First-principles data

| Compound | Symmetry | System | Method | Remark | Result |
|---|---|---|---|---|---|
| CdHgPCl | Pmm2 | +2.4% biaxial strain in the (010) plane, other dimensions held | MACE-MPA-0 (machine-learned potential) | - | strain energy 5.243 meV per atom; ⟨σ_∥⟩ (tension positive) 1.075 GPa |
| GaAlIn₄As₄Sb₂ | No. 156 | under uniaxial strain of -2.4% in the [11̄00] direction | PBEsol | - | strain energy 3.406 meV per atom; tension-positive uniaxial stress -1.677 GPa |
| Co₉NbTaTi | No. 99 | (001) plane strained biaxially by +2% | PET-OMat-S (machine-learned potential) | - | strain energy 7.283 meV per atom; ⟨σ_∥⟩ (tension positive) 4.694 GPa |
| TiSiO₄ | No. 3 | (100) plane strained biaxially by -1.5% | PBEsol | - | strain energy 1.623 meV per atom; ⟨σ_∥⟩ (tension positive) -0.711 GPa |
| L10 IrV | - | (001) plane strained biaxially by +1.5% | revPBE | doubtful | strain energy 7.584 meV per atom |
| Ti₂PbSrO₆ | No. 123 | (001) plane strained biaxially by +2.25% | PET-MAD-S 1.6 (machine-learned potential) | - | strain energy 12.40 meV per atom; ⟨σ_∥⟩ (tension positive) 7.053 GPa |
| AgLiS | Cmcm | -2% biaxial strain in the (010) plane | PBE+D3(BJ) | - | strain energy 2.140 meV per atom; ⟨σ_∥⟩ (tension positive) -0.946 GPa |
| ferroelectric orthorhombic HfO₂ | - | under uniaxial strain of +0.5% in the [100] direction | PBE | - | strain energy 0.209 meV per atom; tension-positive uniaxial stress 1.433 GPa |
| GaSb | No. 119 | under uniaxial strain of -1.5% in the [110] direction | PBEsol | doubtful | strain energy 2.172 meV per atom |
| BaTiO2S | Pmm2 | -2.4% biaxial strain in the (010) plane, other dimensions held | PBE | - | strain energy 12.78 meV per atom; ⟨σ_∥⟩ (tension positive) -4.843 GPa |
| Sb₂S₃ | - | atomically thin sheet, +2% in-plane biaxial strain | BLYP+D3 | - | strain energy 3.530 meV per atom; mean in-plane 2D stress (positive = tensile) 0.829 N/m |
| TaPb₂ScO₆ | No. 38 | (001) plane strained biaxially by -2% | PBE | - | strain energy 9.129 meV per atom; ⟨σ_∥⟩ (tension positive) -5.280 GPa |
| AlBN₂ | No. 8 | (100) plane strained biaxially by -0.8% | LDA | - | strain energy 1.935 meV per atom; ⟨σ_∥⟩ (tension positive) -4.399 GPa |
| PaNa₃F₈ | No. 139 | under uniaxial strain of -1.2% in the [001] direction | r²SCAN+rVV10 | - | strain energy 0.628 meV per atom; tension-positive uniaxial stress -1.277 GPa |
| ordered Zr₀.₅Ti₀.₅S₂ | No. 164 | (0001) plane strained biaxially by -2.4% | MACE-MPA-0+D3(BJ) (machine-learned potential) | - | strain energy 13.70 meV per atom; ⟨σ_∥⟩ (tension positive) -4.637 GPa |
| thortveitite-type In₂Si₂O₇ | - | under uniaxial strain of -2.4% in the [100] direction | PBE+D3 | - | strain energy 4.325 meV per atom; tension-positive uniaxial stress -4.651 GPa |
| FeSi-type OsSi | No. 198 | (111) plane strained biaxially by +2% | PBE | - | strain energy 15.20 meV per atom; ⟨σ_∥⟩ (tension positive) 8.618 GPa |
| ordered CdS₀.₅Se₀.₅ | No. 166 | (0001) plane strained biaxially by -1.6% | PET-OMat-S (machine-learned potential) | - | strain energy 4.181 meV per atom; ⟨σ_∥⟩ (tension positive) -1.919 GPa |
| Fe2GaN3 | Imm2 | +2.4% biaxial strain in the (100) plane | SevenNet-0 (machine-learned potential) | - | strain energy 4.723 meV per atom; ⟨σ_∥⟩ (tension positive) 3.083 GPa |
| orthorhombic Sb2Se3 | Pnma | -2.25% biaxial strain in the (100) plane | rev-vdW-DF2 | - | strain energy 6.741 meV per atom; ⟨σ_∥⟩ (tension positive) -1.736 GPa |
| zinc-blende InP | F-43m | -1.5% uniaxial strain along [110] | PBE | - | strain energy 1.599 meV per atom; tension-positive uniaxial stress -1.290 GPa |
| ordered MgS₀.₅Te₀.₅ | No. 156 | (112̄0) plane strained biaxially by +2% | PBE | - | strain energy 4.503 meV per atom; ⟨σ_∥⟩ (tension positive) 1.249 GPa |
| 2H-WSe₂ | - | (0001) plane strained biaxially by +4.5% | GFN1-xTB (tight binding) | - | strain energy 44.34 meV per atom; ⟨σ_∥⟩ (tension positive) 7.807 GPa |
| ZrVTe8 | P422 | -0.5% uniaxial strain along [110] | PET-OMat-S (machine-learned potential) | - | strain energy 0.129 meV per atom; tension-positive uniaxial stress -0.279 GPa |